{"compound": "PbP2S6", "space_group": "R3", "method": "AMSET (on r²SCAN's bands)", "μ_n in the cell [cm²/(V s)]": 18.4, "hole mobility in the cell [cm²/(V s)]": 15.9}
{"compound": "SnAs2S6", "space_group": "R3", "method": "AMSET (on r²SCAN's bands)", "μ_n in the cell [cm²/(V s)]": 86.2, "hole mobility in the cell [cm²/(V s)]": 5.1}
{"compound": "Cd5Te4S", "space_group": "P3m1", "method": "AMSET (on r²SCAN's bands)", "μ_n in the cell [cm²/(V s)]": 232.2, "hole mobility in the cell [cm²/(V s)]": 79.2}
{"compound": "CuCd2GaTe4", "space_group": "I-42m", "method": "AMSET (on r²SCAN's bands)", "μ_n in the cell [cm²/(V s)]": 1315.2, "hole mobility in the cell [cm²/(V s)]": 67.5}
{"compound": "kesterite Ag2ZnSnTe4", "method": "AMSET (on r²SCAN's bands)", "μ_n in the cell [cm²/(V s)]": 2925.0, "hole mobility in the cell [cm²/(V s)]": 175.9}
{"compound": "chalcopyrite cadmium silicon arsenide", "method": "AMSET (on r²SCAN's bands)", "μ_n in the cell [cm²/(V s)]": 306.5, "hole mobility in the cell [cm²/(V s)]": 372.6}
{"compound": "InGeSe", "space_group": "R-3m", "method": "AMSET (on r²SCAN's bands)", "μ_n in the cell [cm²/(V s)]": 2622.7, "hole mobility in the cell [cm²/(V s)]": 343.1}
{"compound": "orthorhombic germanium monosulfide", "method": "AMSET (on r²SCAN's bands)", "μ_n in the cell [cm²/(V s)]": 138.9, "hole mobility in the cell [cm²/(V s)]": 30.8}
{"compound": "Be2SnSiP4", "space_group": "I-4", "method": "AMSET (on r²SCAN's bands)", "μ_n in the cell [cm²/(V s)]": 540.5, "hole mobility in the cell [cm²/(V s)]": 416.4}
{"compound": "LaGaTe2", "space_group": "R-3m", "system": "light: 638, lifetime: 1, gap: HSE06, bands: semilocal", "method": "AMSET (on r²SCAN's bands)", "μ_n in the cell [cm²/(V s)]": 27.0, "hole mobility in the cell [cm²/(V s)]": 103.1}
{"compound": "LiSi3P3", "space_group": "Pbam", "system": "light: 520, lifetime: 1, gap: HSE06, bands: semilocal", "method": "AMSET (on r²SCAN's bands)", "μ_n in the cell [cm²/(V s)]": 73.3, "hole mobility in the cell [cm²/(V s)]": 23.5}
{"compound": "chalcopyrite magnesium germanium arsenide", "method": "AMSET (on r²SCAN's bands)", "μ_n in the cell [cm²/(V s)]": 2224.6, "hole mobility in the cell [cm²/(V s)]": 381.1}